monoclinic MgZn7O8 [Pm, no. 6], +1.6% strain applied along the [010] axis
functional: LDA
average electron effective mass: 0.17 m₀

hexagonal SrSnS3 [P63/mmc, no. 194]
functional: PBEsol
volume: 24 A^3/atom

VSeTe, sheet, +1% biaxial strain in its plane
functional: AM05
net magnetic moment μ: 0.3 μ_B/atom

Fe6GaSn [P4/mmm]
functional: LDA
electronic DOS in a window of about ±0.2 eV centered on the Fermi energy: 0.531 states/eV per atom
spin polarisation of the electronic states near the Fermi level: -55.27 %
highest spin magnetic moment among all atomic sites: 2.371 μ_B

rhombohedral Si2GeSn [R3m, no. 160], (10-10) biaxial strain, ε = -3%
functional: GFN1-xTB (tight binding)
volume: 24 A^3/atom

rhombohedral BiSb3Se3Te3 [R3m, no. 160], +1.6% strain applied along the [100] axis
functional: B3LYP
theoretical minimum direct band gap: 0.896 eV

orthorhombic Fe2Co3Pt [Cmmm, no. 65]
functional: PBEsol
heat of formation: 0.0 eV/atom

zinc-blende InAs [F-43m], +1% biaxial strain in the (110) plane
functional: GFN1-xTB (tight binding)
strain energy per atom: 1.220 meV atom⁻¹
⟨σ∥⟩ (tension positive): 0.708 GPa

trigonal HgZnSSe [P3m1, no. 156], (0001) biaxial strain, ε = -0.8%
functional: HSE06
theoretical minimum direct band gap: 0.796 eV

tetragonal CdAlGaS4 [I-4, no. 82], -3% equibiaxial strain in (110), other strain components zero
functional: HSEsol
theoretical minimum direct band gap: 3.468 eV

cubic perovskite PbTiO3
functional: r²SCAN+rVV10
theoretical band-gap energy: 1.9 eV

rhombohedral HfZrNi2Sn2 [R3m, no. 160], -2% strain applied along the [0001] axis
functional: LDA
average electron effective mass: 0.51 m₀

cassiterite (SnO2), (001) biaxial strain, ε = +3%
functional: PBE+D3
strain energy per atom: 17.01 meV atom⁻¹
⟨σ∥⟩ (tension positive): 6.755 GPa

rhombohedral ScAlN2 [R-3m, no. 166], +2% equibiaxial strain in (11-20), other strain components zero
functional: PBE
remark: doubtful
average electron effective mass: 0.39 m₀

Hf9Mn4As [P63/mmc]
functional: PBE
net magnetic moment μ: 0.2 μ_B/atom

tetragonal Ga5AsSb4 [I-4m2, no. 119], (110) biaxial strain, ε = -1%
functional: MACE-MPA-0 (machine-learned potential)
volume: 28 A^3/atom

hexagonal Zr2AlC [P63/mmc, no. 194], using the Ti2AlC cell parameters
functional: LAK
electronic DOS in a window of about ±0.2 eV centered on the Fermi energy: 0.467 states/eV per atom

tetragonal Ga4NP3 [P-4m2, no. 115], [100]–[001] shear strain: +4.5%
functional: PBE
average electron effective mass: 0.08 m₀

orthorhombic Pd3Li3Al2 [Pmm2, no. 25]
functional: PBE
theoretical band-gap energy: 0.0 eV

orthorhombic WMo [Cmme, no. 67], (100) biaxial strain, ε = +2%
functional: EAM (force field)
volume: 16 A^3/atom

monoclinic In2GaAl3N3As3 [Cm, no. 8]
functional: SevenNet-l3i5 (machine-learned potential)
remark: without LO-TO splitting
highest Γ-point phonon frequency: 562 cm-1

tetragonal MoGaAs [I4mm, no. 107]
functional: PBEsol
heat of formation: -0.3 eV/atom

orthorhombic CrBiO4 [Cmcm, no. 63]
functional: SevenNet-0 (machine-learned potential)
remark: without LO-TO splitting
highest Γ-point phonon frequency: 488 cm-1

SnGe2SiO8 [Pmmm]
functional: PBEsol
total-energy difference E − E(ordered Imm2): 9.270 meV atom⁻¹